Calculated properties

| Crystal | System | Method | Remark | Result |
|---|---|---|---|---|
| the aqueous oxidation of the Si-Ge bond of SiH2(OH)-GeH3 (a cluster model of SiGe) by H2O2 with NH3 | 3 further explicit waters, etchant at 1 mol/L, its parts already together, multistep oxidation | ωB97M-V/C-PCM//B3LYP-D4 | this method missed its lab check; the change with temperature is unreliable; ωB97M-V's barriers for Ge and SiGe are far above those from measured etch rates | log10 of the Eyring rate per bond in s⁻¹ (80 °C, 1 mol/L of preassociated etchant) 4.7 |
| a single Hf adatom at an A step (with a square microfacet) of Ir(111) | - | RPBE | - | energy at the step's foot relative to the terrace -1.289 eV |
| GaN | complex of a B atom occupying a Ga lattice site and a F interstitial defect, charge -1, C3v symmetry, local vibrational mode: the 6th highest of 7, 2-fold degenerate, in a phonon gap | r2SCAN | - | share of the mode's kinetic energy (on an N 1.63 Å from the defect's B, the higher in share of 2 such) 0.21; share of the mode's kinetic energy (on an N 1.62 Å from the defect's B) 0.21; share of the mode's kinetic energy (on the defect's B) 0.19; share of the mode's kinetic energy (on an N 1.63 Å from the defect's B, the lower in share of 2 such) 0.17; share of the mode's kinetic energy (on the defect's F) 0.02 |
| CHCCHCC on the Al-precovered (14.3 atoms nm⁻²), Al/Co-terminated CoAl(110) surface | 0.91 nm² cell | RPBE//rev-vdW-DF2 | the same calculation in rev-vdW-DF2 missed its lab check on clean surfaces; the surface itself rearranges | formation energy (against CH4(g) and H2(g)) 8.74 eV; change in adsorption energy from the clean surface (positive if weaker) 1.16 eV |